Calculated properties

compound  space group  system  theory  remark  result
MgP2O6(110) slab  C2/c  O-terminated, with P beneath, from the bulk band edges  DFT (r2SCAN)  -  ionization potential 10.60 eV
cuprite Cu2O  -  pair made of Cl on the O site and Cl on the O site  DFT (r2SCAN)  the host may rearrange around Cl_O(-1)  binding energy (positive if they attract) (Cl_O(-1) + Cl_O(+1) → Cl_O–Cl_O(0)) 1.66 eV; binding energy (positive if they attract) (Cl_O(-1) + Cl_O(0) → Cl_O–Cl_O(-1)) 1.09 eV; binding energy (positive if they attract) (Cl_O(-1) + Cl_O(-1) → Cl_O–Cl_O(-2)) 0.45 eV
tetragonal Lu2Ge2O7  -  neutral vacancy on the Lu sublattice, Lu-rich  DFT (r2SCAN)  -  unrelaxed formation energy 16.78 eV; change of net moment 1 μB
Ti6ZnBi(110) slab  Pm-3  ZnBi-terminated, with 2 Ti beneath  DFT (r2SCAN)  -  work function 4.15 eV
SrZnNi(PO4)2  P-1  (01-1) surface, ending in 2 O over O, from the bulk band edges  r²SCAN+U  -  ionization potential 7.54 eV
MgGeN2  I-42d  Gd on the Mg site  hybrid DFT (HSE06)  4f levels left out  transition level above valence band (+1/0) 3.91 eV; transition level below conduction band (+1/0) 0.05 eV
DyAu3Al7(0001) slab  R-3c  terminated by a half-occupied layer of Dy, with 3 Al beneath  DFT (r2SCAN)  -  surface energy 1.64 J/m²
La4P2Se  R-3m  -  r²SCAN+rVV10  -  formation energy -1.70 eV per atom
RbNbO3  P4mm  C on the O site, site 2c at 0.5 0 0.6  r²SCAN with HSE06 band edges  -  unpaired electrons (charge -2) 0.00
InP  -  Cl_i migration, singly negative  RPA+ on HSE06's orbitals  not checked against measurements  migration barrier (in all three dimensions) 0.91 eV
HfZrO4  Pc  Ga on Hf's site next to La on Zr's site, an ordered alloy  hybrid DFT (HSE06)  some electrons of Ga_Hf–La_Zr(-4) may be the host's own; the host may rearrange around Ga_Hf–La_Zr(-4)  net spin moment (charge -4) 0 μB
ilmenite-type ZnTiO3  R-3  Cl on O's site  hybrid DFT (HSE06)  further charges may be stable  transition level above valence band (+1/0) 3.93 eV; transition level below conduction band (+1/0) 0.95 eV
ordered ZnSe0.8S0.2  R3m  -  r²SCAN with HSE06 band edges  -  p type limit above valence band -0.50 eV; n type limit below conduction band -0.10 eV
MgHgSn2As4  I-4  (001) surface, ending in half a plane of As over MgSn, from the bulk band edges  r²SCAN+rVV10  -  ionization potential 5.18 eV
ordered BaZr0.5Ti0.5O3  Fm-3m  Zr antisite on the Ba site  r²SCAN with HSE06 band edges  further charges may be stable  zero phonon line (hole capture at charge +1) 3.68 eV; relaxation energy (hole capture at charge +1) 0.81 eV; mean phonon energy (hole capture at charge +1) 78 meV; lower bound on the Huang Rhys factor (hole capture at charge +1) 10.4; classical barrier to nonradiative capture (hole capture at charge +1) 2.53 eV; emission peak if radiative (hole capture at charge +1) 2.86 eV
BiMnO3  C2/c  -  DFT (r2SCAN)  -  net spin moment (with spin-orbit coupling) 3.99 μB per formula unit
ordered GeTe0.25Se0.75(11-20) slab  R3m  terminated by a half-occupied layer of Ge2Se2, with Ge2TeSe beneath, from the bulk band edges  hybrid DFT (HSE06)  -  ionization potential 4.49 eV
SrCa5O6  C2/m  (131) surface, ending in SrCa5O6 over SrCa5O6  DFT (r2SCAN)  -  filled surface states above valence top 0.14 eV; empty surface states below conduction bottom 0.60 eV; tensile surface stress averaged over directions 2.0 N/m
Mg2Pd3Sn(0001) slab  P-3m1  Mg-terminated, with Pd and Mg beneath and, on the other side, Pd-terminated, with Sn beneath  DFT (r2SCAN)  -  mean surface energy 1.24 J/m²; mean tensile surface stress averaged over directions 1.0 N/m
Ti2.5Mn2.5Ge3  P63/mcm  random alloy  DFT (r2SCAN)  -  volume 15.4 Å³ per atom
CaSeO4  I41/a  S on the O site, in equilibrium with the phases into which the crystal would decompose  r²SCAN with HSE06 band edges  -  formation energy with Fermi level at valence band top (charge +1) 5.41 eV; formation energy with Fermi level at valence band top (charge 0) 7.54 eV
CuMg2AlSe4  I-42m  vanadium on the Mg site  r²SCAN with HSE06 band edges  further charges may be stable  emission width at 300 K (hole capture at charge 0) 0.33 eV
Zn2Te3O8  C2/c  F on the O site, site 8f at 0.2 0.39 0.19  r²SCAN with HSE06 band edges  -  transition level above valence band (+1/-1) 3.16 eV; transition level below conduction band (+1/-1) 1.60 eV
Nd3CoAlS7  P63  neutral vacancy on the S sublattice, site 6c at 0.1 0.57 0.28, S-rich  DFT (r2SCAN)  -  formation energy 1.86 eV